isolated neutral Ge–Se atom pair, most stable electronic state found, E = 0 for the dissociated atoms / scalar-relativistic ωB97M-V (remark: not checked against measurements) / interaction energy at a separation of 1.2 Å: 45.61 eV / interaction energy at a separation of 1.3 Å: 27.87 eV / interaction energy at a separation of 1.4 Å: 15.97 eV / interaction energy at a separation of 1.5 Å: 7.995 eV / interaction energy at a separation of 1.6 Å: 2.710 eV / interaction energy at a separation of 1.8 Å: -2.837 eV
the aqueous reaction HF + Si(OH)3(OBF(OH)) → BF2(OH) + Si(OH)4, undissociated molecules at 1 mol/L in pure water, no explicit solvent / DLPNO-CCSD(T)/CBS//B3LYP-D4 plus ωB97M-V/SMD solvation (remark: ωB97M-V favors borates' fluorination far too much, to judge by measurements; the continuum hydrates HF too weakly) / ΔG at 25 °C: -16.7 kJ/mol